PBEsol gives the (100) surface of BaCdSbF (P4/nmm) (9.3 Å film) an electron affinity of 2.5 eV. PBEsol predicts that a nanosheet of ordered GaTe₀.₅Se₀.₂₅S₀.₂₅ has an electron affinity of 4.3 eV. vdW-DF-cx predicts that the (10-10) surface of Hf2S (P63/mmc) (11.7 Å film) (remark: doubtful: it includes the strain energy of another functional's geometry) has a surface energy of 2.5 J/m2. HSE06 gives ordered In₀.₂₅Al₀.₂₅Ga₀.₅As₀.₂₅P₀.₂₅Sb₀.₅ (Cm, no. 8) a calculated band gap of 1.2 eV.